{"formula": "interstitial O2 in amorphous In-Ga-O (In:Ga = 1:2)", "case": "at a site beside a void where it rests at charge 0 as a triplet O2 molecule, with O bonded to no metal, and O bonded to no metal", "xc": "DD-PBE0", "remark": "a learned potential made the glass; not checked against measurements, and a related check on crystals missed; one site in one model", "Ec − ε(-1/0) [eV]": 1.57}